Calculated properties

ωB97M-V/SMD//B3LYP-D4 run on cleavage of the Ga–As bond by aqueous OH⁻ in the Ga(OH)₂(H₂O)-AsH₂ cluster model of GaAs, explicit solvation by 2 extra waters, 1 molar etchant, hydrolytic mechanism (remark: this method missed its lab check; the metal has fewer neighbors than in many solids, so may react far more easily than its film; the metal may hold too few waters; ωB97M-V's barriers on metals are below measured ones) finished: solvation contribution to the Gibbs free energy of activation (implicit solvent, 25 °C) = -1.0 kJ/mol, -TΔS term in the Gibbs free energy barrier at 25 °C = 3.6 kJ/mol